Computed values

| Crystal | Symmetry | Functional | Formation energy [eV per atom] |
|---|---|---|---|
| GeMoO5 | P4/n | r2SCAN+U | -1.85 |